Computed values

Task: estimate the r2SCAN result for FeRu4Ir4 in I4/mmm.
Answer: interband ε2 (0.5 eV) 238, interband ε2 (0.75 eV) 134, interband ε2 (1 eV) 96, interband ε2 (1.25 eV) 76, interband ε2 (1.5 eV) 60 and interband ε2 (2 eV) 44